Computed values

(001) monoclinic Ag2CdSiTe2Se2 surface [C2], terminated by half a layer of Cd over Te, from the bulk band edges | r²SCAN+rVV10 | CBM depth below vacuum 4.5 eV